First-principles data

[HSE06] RbKMg2As2 [P4mm]: calculated min. direct gap = 1.97 eV, calculated band-gap energy (incl. SOC) = 1.82 eV
[r²SCAN+rVV10] Ag2BaSe6Te2 [#2]: atomic volume = 27.2 Å3/atom